formula  symmetry  theory  softest optical mode frequency at q = 0 (negative if unstable) [cm-1]
rhombohedral Rh$_4$NiSi$_2$  R$\bar{3}$m  MACE-MPA-0 (machine-learned potential)  138.2
RbIrS2  P63/mmc  DFT-PBEsol  40.65